Simulation summary

[DFT (LDA)] ordered CGe0.5Si2.5 (010) surface (Cm), 14.2 Å film: work function = 4.69 eV
[DFT-r2SCAN] titanium tantalum carbide (TiTaC2) (P4/mmm), (110) facet, 13.3 Å film: work function = 3.75 eV
[DFT-PBEsol] β-cesium trichlorochromate(II), (010) facet, 14.2 Å film (remark: not the ground state): work function = 3.62 eV
[DFT-PBE] OsRuAs4 (P2/m), (110) surface, 10.6 Å film: work function = 4.84 eV
[DFT (LDA)] zinc aluminum carbide (ZnAl3C3) (R3m), (11-20) facet, 6.8 Å film: work function = 5.01 eV
[DFT-r2SCAN] titanium niobium nitride (TiNb2N3) (Cmcm), (010) facet, 15.3 Å film: work function = 3.71 eV
[DFT-PBE] wolfram (111) surface (Im-3m), 3.6 Å film: work function = 4.15 eV; vs expt.: work function 4.37 eV (bcc, single crystal, (111) face)
[DFT (LDA)] 1T-titanium(IV) selenide, freestanding sheet, 2 layers: work function = 5.65 eV
[DFT (LDA)] zirconium tin selenide (ZrSnSe4) (P2/m), freestanding sheet, 1 layer: work function = 6.02 eV
[DFT-r2SCAN] B2 RuTi (110) surface, 10.9 Å film: work function = 4.57 eV
[DFT-PBEsol] tantalum disilicide, (001)-oriented slab, about 8 Å thick: work function = 4.19 eV
[DFT (LDA)] Ru2IrCo intermetallic (I4/mmm), (100) facet, 3.7 Å film: work function = 5.07 eV
[DFT (LDA)] C54-titanium disilicide (001) surface, 4.3 Å film: work function = 4.23 eV; vs expt.: TiSi2 (Fddd): work function 4 eV (approximate mid-value of reported values)
[DFT-PBE] CoAuSi2 (Pmc21), (010) surface, 6.0 Å film: work function = 4.42 eV
[vdW-DF-cx] O1-cobalt(IV) oxide (P-3m1), freestanding sheet, 2 layers: work function = 7.70 eV
[DFT-PBE] GeO2 (I41/amd), (001) surface, 13.7 Å film: work function = 6.91 eV; vs expt.: GeO2 (rutile, P42/mnm): work function 5.5 eV
[DFT-PBE] europium cadmium arsenide (EuCd2As2) (P-3m1), (0001) facet, 14.5 Å film: work function = 3.32 eV
[DFT-PBE] Pd2GeSi (Pmn21), (100) surface, 5.2 Å film: work function = 4.53 eV
[optB86b-vdW] titanium monosilicide, (100)-oriented slab, about 7 Å thick, with Zr for the outermost Ti: work function = 3.73 eV
[AM05] alpha-strontium disilicide (001) surface, 8.2 Å film: work function = 3.15 eV
[r2SCAN+rVV10] palladium nickel indium antimonide (PdNiInSb) (Pmn2_1), (100) facet, 7.3 Å film: work function = 4.58 eV
[DFT-PBE] ordered W0.25Mo0.75 (010) surface (Cmmm), 4.5 Å film: work function = 4.40 eV
[DFT-r2SCAN] niobium(II) sulfide (11-20) surface (P-6m2), 6.5 Å film: work function = 3.97 eV
[DFT-r2SCAN] TiMg (Pm-3m), (110) surface, 14.1 Å film: work function = 3.75 eV